Simulation summary

- Fe3SnGe (R-3m, No. 166), (10-11) facet, 17.0 Å film: DFT-r2SCAN (remark: doubtful) surface energy 1.20 J/m2